Computed values

According to DFT-HSE06, neutral antisite In on the Sc sublattice (InSc) (site 3 of 3) in ordered Sc0.75In0.25N in Cmmm (32 atoms per supercell, pure elements as reference) (remark: doubtful: it includes the strain energy of another functional's geometry) has an E_f of 4.77 eV.
According to DFT-r2SCAN, a neutral Se vacancy (4-fold site) in SnZnSe2 in Pmmn (32-atom cell, from the pure elements) has an E_f of 2.99 eV.